Simulation summary

[optB86b-vdW on r2SCAN geometries] RuSi [Pm-3m], neutral silicon vacancy, element-rich limits at μi = μi(pure element) or where a vacancy formation energy reaches zero, other compounds neglected (remark: not checked against measurements): Ru-rich formation energy = 0.00 eV, Si-rich formation energy = 0.60 eV
[HISS] near-interface O_C in SiO2/4H-SiC (polar faces), 6.2 Å into the 4H-SiC from interface 2, the C face, (000-1), of 4H-SiC against SiO2, at a site bonded to 4 Si, Fermi level at the VBM of 4H-SiC, against O2 molecules and graphite (remark: one site in one model; not checked against measurements): defect formation energy in charge state +2 = -4.77 eV, defect formation energy in charge state +1 = -2.38 eV, defect formation energy in charge state 0 = 0.40 eV
[r2SCAN+rVV10//rev-vdW-DF2] TaF adsorbed on Si-terminated TaSi2(10-12) precovered with 2.6 SiCl per nm², 1.53 nm² cell (remark: the same calculation in rev-vdW-DF2 missed its lab check on clean surfaces): formation energy relative to Ta(s), HF(g) and H2(g) = -2.31 eV, change in E_ads with respect to the pristine surface (positive = less strongly bound) = -0.48 eV
[RPBE//rev-vdW-DF2] CH2NC(CH3)NCH(ads) on RuAl(110) with Al/Ru termination (remark: the same calculation in rev-vdW-DF2 missed its lab check; some starts fell apart, so it may be short-lived): formation energy taking CH4(g), NH3(g) and H2(g) as reference states = 6.02 eV